When K_Si in orthorhombic Ni2Si (Pnma, no. 62) (rich limits set by the pure elements or spontaneous vacancies, ignoring other compounds) is calculated with r2SCAN meta-GGA (remark: not checked against measurements), the dissolution energy of K from bulk K (Ni-rich) is 4.61 eV and the dissolution energy of K from bulk K (Si-rich) is 6.19 eV. When P_i in cubic TiC (Fm-3m, no. 225) (most stable site, P takes a site of C and pushes that atom out, P next to 1 C and 6 Ti, host C displaced off the lattice sites, P taken from P2 gas) is calculated with RPBE on rescaled r2SCAN geometries (remark: not checked against measurements; the lowest interstitial has a host atom off its site, which may take a high barrier to reach; in the undisturbed crystal it would dissolve less, bind to vacancies more strongly and perhaps move faster), the solution energy without ZPE correction is 3.20 eV and the zero-point-corrected dissolution energy (zero-point term from r²SCAN) is 3.26 eV. When an extra Ti atom in amorphous Al2O3 (charge +4, Fermi level at mid-gap, mean over cells' lowest sites) is calculated with HSE06 on r2SCAN geometries (remark: not checked against measurements; a learned potential made the glass), the dissolution energy with respect to a free Ti atom is -5.73 eV. We ran r2SCAN meta-GGA on the bound vacancy–fluorine pair in cubic V (Im-3m, no. 229) (F next to 5 V, including the vacancy's formation, F taken from F2 gas) (remark: not checked against measurements; run without spin, though r2SCAN would give the crystal moments) and found that its solution energy without ZPE correction is -1.19 eV and its ZPE-corrected solution energy is -1.16 eV. When Ru_Si in orthorhombic TiSi2 (Cmcm, no. 63) (the lowest of the inequivalent sites, rich limits set by the pure elements or spontaneous vacancies, ignoring other compounds) is calculated with r2SCAN meta-GGA (remark: not checked against measurements), the dissolution energy of Ru from bulk Ru (Ti-rich) is -0.73 eV and the dissolution energy of Ru from bulk Ru (Si-rich) is -0.02 eV. We ran PBEsol on r2SCAN geometries on an added Nb atom in a-W4N (relaxed from the largest voids, mean over sites) (remark: not checked against measurements; a learned potential made the glass) and found that its solution energy with respect to elemental bulk Nb is 0.16 eV. We ran PBEsol on r2SCAN geometries on La_Ni in cubic Ni3Si (Pm-3m, no. 221) (remark: not checked against measurements) and found that its solution energy of La relative to bulk La and bulk Ni is 4.10 eV. We ran r2SCAN+rVV10 on rescaled r2SCAN geometries on one P atom captured by the Si monovacancy in orthorhombic IrSi (Pnma, no. 62) (P next to 6 Ir and 2 Si, including the vacancy's formation, P taken from PH3 with release of H2, removed Si referred to the pure element) (remark: not checked against measurements) and found that its solution energy without ZPE correction is 0.16 eV and its zero-point-corrected dissolution energy (zero-point term from r²SCAN) is -0.02 eV. When In_i in trigonal Nb2N (P-31m, no. 162) is calculated with r2SCAN meta-GGA (remark: not checked against measurements; a lower, disordered structure isn't counted; it pushes an atom of N off its site), the In defect formation energy (reference: elemental bulk In) is 8.50 eV. We ran r2SCAN meta-GGA on Re_Pt in cubic Al2Pt (Fm-3m, no. 225) (remark: not checked against measurements) and found that its solution energy of Re relative to bulk Re and bulk Pt is 3.70 eV. We ran r2SCAN meta-GGA on Nb on Ta's site in Ta4N3 (I4/mmm) (vacancy-ordered rock-salt structure, the lowest of the inequivalent sites) (remark: not checked against measurements; the ideal crystal is unstable in this method) and found that its solution energy of Nb relative to bulk Nb and bulk Ta is -0.27 eV. We ran optB86b-vdW on r2SCAN geometries on La_Ta in hexagonal TaN (P-6m2, no. 187) (rich limits set by the pure elements or spontaneous vacancies, ignoring other compounds) (remark: not checked against measurements; a structure wasn't relaxed in its final electronic state; may not be converged with the cell's size) and found that its dissolution energy of La from bulk La (Ta-rich) is 4.55 eV and its dissolution energy of La from bulk La (N-rich) is 1.88 eV. When a substitutional vanadium impurity at the Ni site in trigonal Al3Ni2 (P-3m1, no. 164) (rich limits set by the pure elements or spontaneous vacancies, ignoring other compounds) is calculated with r2SCAN meta-GGA (remark: not checked against measurements), the dissolution energy of V from bulk V (Ni-rich) is 2.69 eV and the dissolution energy of V from bulk V (Al-rich) is 1.09 eV. We ran r2SCAN meta-GGA on an extra Ga atom in amorphous TiB2 (relaxed from the largest voids, mean over sites) (remark: not checked against measurements; a learned potential made the glass; the glass settled further at some sites; an estimate, as the glass settled further at some sites) and found that its solution energy with respect to elemental bulk Ga is 0.68 eV. We ran HSE06 on r2SCAN geometries on an added Ir atom in a-SrTiO3 (charge -1, Fermi level at mid-gap, mean over cells' lowest sites) (remark: not checked against measurements; a learned potential made the glass) and found that its dissolution energy with respect to a free Ir atom is -2.54 eV. We ran PBEsol on rescaled r2SCAN geometries on Cl_i in cubic Nb (Im-3m, no. 229) (most stable site, Cl next to 6 Nb, Cl taken from Cl2 gas) (remark: not checked against measurements) and found that its solution energy without ZPE correction is 0.83 eV and its zero-point-corrected dissolution energy (zero-point term from r²SCAN) is 0.88 eV. When an added Si atom in a-Hf41Si11N48 (relaxed from the largest voids, mean over sites) is calculated with RPBE on r2SCAN geometries (remark: not checked against measurements; a learned potential made the glass), the solution energy with respect to elemental bulk Si is 0.95 eV. We ran PBEsol on r2SCAN geometries on an extra Nb atom in amorphous W2C (relaxed from the largest voids, mean over sites) (remark: not checked against measurements; a learned potential made the glass; an estimate, as the glass settled further at some sites) and found that its solution energy with respect to elemental bulk Nb is 0.15 eV. When Nb_Ta in tetragonal Ta4N5 (I4/m, no. 87) (rich limits set by the pure elements or spontaneous vacancies, ignoring other compounds) is calculated with optB86b-vdW on r2SCAN geometries (remark: not checked against measurements), the dissolution energy of Nb from bulk Nb (Ta-rich) is 0.03 eV and the dissolution energy of Nb from bulk Nb (N-rich) is -2.53 eV. When Cd_Mo in cubic AlMo3 (Pm-3n, no. 223) (rich limits set by the pure elements or spontaneous vacancies, ignoring other compounds) is calculated with RPBE on r2SCAN geometries (remark: not checked against measurements), the dissolution energy of Cd from bulk Cd (Mo-rich) is 2.63 eV and the dissolution energy of Cd from bulk Cd (Al-rich) is 2.33 eV. When an added Rh atom in a-As2Se3 (charge 0, mean over cells' lowest sites) is calculated with HSE06 on r2SCAN geometries (remark: not checked against measurements; a learned potential made the glass; the guest binds to a flaw of the glass in some cells), the dissolution energy with respect to a free Rh atom is -5.01 eV. When Au on B's site in TaB2 (P6/mmm) is calculated with r2SCAN meta-GGA (remark: not checked against measurements; the ideal crystal is unstable in this method), the solution energy of Au relative to bulk Au and bulk B is 4.21 eV. When Hf_W in tetragonal W2N (I41/amd, no. 141) is calculated with optB86b-vdW on r2SCAN geometries (remark: not checked against measurements; the host's order may not be its lowest), the solution energy of Hf relative to bulk Hf and bulk W is -2.21 eV. We ran r2SCAN meta-GGA on interstitial Cr in MoN (Pnma) (remark: not checked against measurements; the perfect host can distort, which makes this less sure) and found that its Cr defect formation energy (reference: elemental bulk Cr) is 4.82 eV.